DFT results

Calculations on an O atom (bonded to 1 In and 1 Ga at 1.79 to 2.02 Å) in amorphous form of InGaZnO4 (quenched structure 8, no defects) with r²SCAN with semicore states (remark: such values missed their lab check; a learned potential made the glass) yield a quadrupole coupling C_Q of ¹⁷O of -6.06 MHz.